First-principles data

## HfZrGe2O8 (Pm)
SevenNet-l3i5 (machine-learned potential) results
lowest ω_opt(Γ) (< 0 if imaginary): 68.49 cm-1

## CaLaFe4Ge4 (P4/mmm)
PBEsol results
lowest ω_opt(Γ) (< 0 if imaginary): 86.35 cm-1

## gamma titanium monoaluminide, [110] axis strained by +2.25%, remaining dimensions unchanged
r2SCAN results
lowest ω_opt(Γ) (< 0 if imaginary): 266.0 cm-1

## BaY2S2 (I4/mmm)
SevenNet-l3i5 (machine-learned potential) results
remark: doubtful: it relaxed to a cell whose proportions differ from the given one's by over 8%
lowest ω_opt(Γ) (< 0 if imaginary): 52.58 cm-1